First-principles data

rock-salt ScN (Fm-3m), +3% biaxial strain in the (001) plane, other dimensions held
functional: PET-OMat-S (machine-learned potential)
wavenumber of the lowest-lying optical phonon at the Brillouin zone centre (negative if imaginary): 173.4 cm^-1

CaSn3Se2S2 (P4/mmm)
functional: r2SCANh
calculated bandgap energy: 0.0 eV

ordered Hf0.5Ti0.5O2 (Pmn2_1), +1.5% biaxial strain in the (001) plane
functional: PET-OMAD-S (machine-learned potential)
strain energy E_s: 2.712 meV per atom
mean in-plane stress σ_∥ (positive = tensile): 1.581 GPa

Zn2Sb2O5 (P-3m1)
functional: rev-vdW-DF2
crystal density: 6.335 g/cm3
mean nearest-neighbour distance: 2.202 Å
length of lattice vector a: 3.318 Å
unit cell dimension c: 12.49 Å
average of the 6 shortest interatomic distances from the Zn site: 2.225 Å

PbO (Fm-3m)
functional: optB88-vdW
formation energy per atom: -1.2 eV per atom
expt.: PbO (β (yellow)): formation enthalpy -51.94 kcal/mol (298 K)

BaTiO3 (Amm2), -1% biaxial strain in the (001) plane
functional: HSE03
calculated bandgap energy: 3.5 eV
expt.: unstrained BaTiO3 (perovskite, P4mm): band gap 3.3 eV (approximate)

ordered Sn0.25Ge0.75Se (Pm), -3.6% uniaxial strain along [010], other dimensions held
functional: rev-vdW-DF2
calculated bandgap energy: 0.2 eV

hcp Cu (P6_3/mmc), +2.4% biaxial strain in the (11-20) plane
functional: r2SCAN
wavenumber of the lowest-lying optical phonon at the Brillouin zone centre (negative if imaginary): 86.02 cm^-1

InGaO3 (R32)
functional: PBE
remark: doubtful
directionally averaged hole effective mass (harmonic mean): 2.518 m_e

zinc-blende ZnTe, +2% biaxial strain in the (001) plane
functional: r2SCAN
strain energy E_s: 4.635 meV per atom
mean in-plane stress σ_∥ (positive = tensile): 1.248 GPa

HfTe2 (P-3m1)
functional: PBE
remark: doubtful: it includes the strain energy of another functional's geometry
formation energy per atom: -0.8 eV per atom

IrRhNiAl3 (P4mm)
functional: PBEsol
formation energy per atom: -0.9 eV per atom